| Crystal | System | Functional | Remark | O vacancy filling energy relative to ½F2 (q = 0 empty, q = +1 filled, EF at the CBM, negative if exothermic) [eV] | O vacancy filling energy relative to ½F2 (q = +2 empty, q = +1 filled, EF at the CBM, negative if exothermic) [eV] |
|---|---|---|---|---|---|
| fluorine substituting for oxygen in amorphous InGaZnO4 generated with a cooling rate of 270 K/ps | fourfold O site in the pristine host, with Ga at 1.84 Å, Zn at 2.05 and 2.18 Å, and In at 2.14 Å | DD-PBE0 | a learned potential made the glass; not checked against measurements; one site in one model | -4.02 | -5.99 |